First-principles data

r2SCAN (CP2K, on a learned potential's structure) predicts that the molybdenum Σ = 3 (111) boundary with one compressed-site vacancy per 2-fold supercell has a specific resistance of 0.828 fΩ m². OrbMol (a learned potential, on PBE0 structures) predicts that the CF2 + H3Si–Cl insertion reaction has a binding energy of the complex of 5.96 kJ/mol, an insertion barrier of 53.35 kJ/mol and a reaction energy of -85.20 kJ/mol.